Computed values

PBEsol gives CuO (P42/mmc) (-2.25% biaxial strain in the (001) plane) a N(E) within ~0.2 eV of EF of 0.566 states/eV per atom and a mean Fermi velocity ⟨vF⟩ of 2.955 10⁵ m/s.
r2SCAN gives the Zn-Cu compound ZnCu2 (#139) a N(E) within ~0.2 eV of EF of 0.280 states/eV per atom and a mean Fermi velocity ⟨vF⟩ of 11.46 10⁵ m/s.
AM05 gives the copper tin zinc oxide CuSn2ZnO4 (#99) a N(E) within ~0.2 eV of EF of 0.250 states/eV per atom.
PBEsol predicts that Rh2As (Fm-3m) has a N(E) within ~0.2 eV of EF of 0.358 states/eV per atom, a mean Fermi velocity ⟨vF⟩ of 7.800 10⁵ m/s, a VRH shear modulus G of 76.40 GPa, an E_Hill of 204.7 GPa, an elastic constant C11 of 378.0 GPa and an elastic constant C12 of 130.8 GPa.